- tristrontium aluminate (I4/mmm, No. 139): MACE-MPA-0 (machine-learned potential) shear modulus (Hill average) 70.14 GPa, Young's modulus (Hill average) 176.1 GPa, elastic constant C11 188.2 GPa, elastic constant C12 126.5 GPa, elastic constant C13 58.55 GPa, elastic constant C33 218.4 GPa
- SrPdAl3 (I4mm), (100) surface, 13.0 Å film: GGA-PBEsol computed band gap 0.00 eV
- Zr2PdAl2(100) (P4/mbm, No. 127), 9.7 Å film: GGA-PBEsol surface energy 2.01 J/m2
- CoCu (R-3m), (0001) surface, 16.4 Å film: HSE (remark: doubtful: the cells may be in different spin or electronic states, so their differences needn't come from the stated change) density of states within about 0.2 eV of the Fermi level 0.295 states/eV per atom, spin polarisation near the Fermi level -21.76 %
- Zr4TiSn3O16 (Pmm2, No. 25): MACE-MPA-0 (machine-learned potential) volume 12.8 Å³/atom
- B2 VRu (Pm-3m, No. 221), substitutional antimony impurity at the ruthenium site, 1 in 16: HSE density of states within about 0.4 eV of the Fermi level 0.698 states/eV per atom
- Ta4Pt(100) (I4/m, No. 87), 10.6 Å film: GGA-PBEsol work function 3.90 eV
- Sc2Ag3 (I4/mmm, No. 139), substitutional cadmium impurity at the silver site (next to 9 Ag and 5 Sc), 1 in 15: r²SCAN substitution energy 0.07 eV
- Ag3Cu4 (Cm, No. 8): r2SCAN+D3(BJ)-ATM+SOC (remark: doubtful: it includes the strain energy of another functional's geometry) formation energy 0.11 eV/atom
- Rb2PdF3Cl (Amm2, No. 38), neutral palladium self-interstitial, 28-atom cell: DD-r2SCANH computed gap between filled and empty levels 3.979 eV
- ScAu (Pm-3m), Hf substituting for Sc, 1 in 16: r2SCAN+SOC (remark: doubtful: it includes the strain energy of another functional's geometry) substitution energy 0.88 eV
- CaBi2O6 (P-31m, No. 162), neutral oxygen vacancy defect, 27-atom cell: DD-PBE0 computed widest gap near the Fermi level 2.549 eV, computed gap between filled and empty levels 2.549 eV
- GaPbIO6(11-20) (P312, No. 149), 10.3 Å film: r²SCAN ionization potential 7.46 eV
- W4PtCuAl10 (Fmmm, No. 69), substitutional zinc impurity at the aluminum site (next to 6 Al, 1 Cu, 1 Pt and 4 W), 1 in 20: GGA-PBEsol density of states within about 0.4 eV of the Fermi level 0.397 states/eV per atom
- Zn3Se2Te (P3m1), Bi substituting for Se (site 1 of 4), 1 in 16: r²SCAN lattice constant a 4.120 Å, lattice constant c 20.41 Å, mean distance from the doped site to its 4 nearest neighbours 2.652 Å, change in volume per atom 1.336 %
- Sr2AgPdNi2Au6 (C2, No. 5): MACE-MPA-0 (machine-learned potential) transverse speed of sound in a polycrystal 1.714 km/s, elastic Debye temperature 209.8 K
- Sc4CSe3 (I4/mmm): BEEF-vdW density of states within about 0.4 eV of the Fermi level 0.457 states/eV per atom
- LaIrGe2, slab cut parallel to the (001) plane, about 9 Å thick, with Cu for the outermost Ir: GGA-PBEsol mean distance to the nearest neighbour 2.626 Å, height between the outermost atoms 6.655 Å, distance from a replaced site to the nearest atom of the rest of the film 2.432 Å
- Ba2Mg6Sn3(10-10) (P-62m, No. 189), 15.1 Å film: r²SCAN mean distance to the nearest neighbour 3.028 Å, distance between the film's outermost nuclei 13.25 Å, shortest distance between two atoms 2.839 Å
- Zn3GeTe2F6 (C2, No. 5): SevenNet-0 (machine-learned potential) bulk modulus 35 GPa
- MgZn4O5 (Immm), (010) surface, 4.3 Å film: r²SCAN surface energy 0.89 J/m2
- ordered InAl0.5Ga2.5BP5 (Cm, No. 8): PET-OMat-S (machine-learned potential) longitudinal speed of sound in a polycrystal 5.945 km/s, transverse speed of sound in a polycrystal 3.376 km/s, elastic Debye temperature 411.6 K
- Ba3AlSn2O9 (P-3m1, No. 164), neutral oxygen vacancy defect (next to 2 Sn), 30-atom cell, from the pure elements: MACE-MPA-0 (machine-learned potential) formation energy 1.41 eV
- La2PtSe (R-3m, No. 166), substitutional chlorine impurity at the selenium site, 1 in 7: HSEsol density of states within about 0.4 eV of the Fermi level 0.557 states/eV per atom